DFT results

Calculations on a W atom (in Cl5W; bonded to 5 Cl, and to O of the surface) of reacted WCl6 (split into Cl5W (on Hf and O) and Cl (on Hf)) on clean monoclinic HfO<sub>2</sub>(-111) slab (surface coverage 0.76 nm⁻²) with r²SCAN+rVV10 (remark: other products may be lower) yield a shortest W–Cl bond of 2.25 Å, a maximum W–Cl bond length of 2.47 Å, an adsorbate–surface W–O bond length of 1.75 Å and a perpendicular height above the outermost heavy atom of the adsorbate-free substrate of 2.6 Å.